Computed values

Q: What does r2SCAN with half a core hole give for an O atom (neighbours Ga at 1.84 Å (which has 4 O), Ga at 1.85 Å (4 O), In at 2.15 Å (6 O)) in a-InGaZnO4 obtained at a quenching rate of 3 K ps⁻¹ (defect-free quenched configuration #2, spectral broadening 1 eV, measured ZnO peak used as the energy calibration standard) (remark: not checked against measurements; a learned potential made the glass)?
A: The O K-edge absorption cross section at the 1st of 3 peaks is 0.84 Mb, the O K-edge absorption cross section at the 2nd of 3 peaks is 1.24 Mb and the O K-edge XANES intensity at the top of peak 3 of 3 (as a cross section) is 0.49 Mb.